diffusion of the pair of substitutional Sn and a vacancy on Si sites along the coincidence interface of tetragonal MoSi2(110) with Ti-terminated TiN(111), matched at 4:9 surface cells, rotated by 0.1°, TiN strained by 0.9% and 0.6%; DFT-PBEsol (remark: the same calculation in r2SCAN missed its lab check; an idealized interface; may be too low, as the bulk's cell is small); migration barrier in the easiest direction minus the bulk's, plus the segregation energy: 0.04 eV